ordered AlAs0.2Sb0.8 (space group R3m) (at 1.5 GPa) was studied in AM05, where its calculated smallest direct gap equals 0.484 eV.